Computed values

Crystal & Space group & System & Theory & Result \\
\hline
V2PdSi2 & No. 127 & -1.5% biaxial strain in the (001) plane & DFT (PBEsol) & density of states within about 0.2 eV of the Fermi level 0.830 states/eV per atom; energy relative to the unstrained cell 5.408 meV/atom; mean in-plane stress, positive in tension -4.243 GPa \\
ReTe2 & No. 194 & - & DFT (PBEsol) & density of states within about 0.2 eV of the Fermi level 0.796 states/eV per atom \\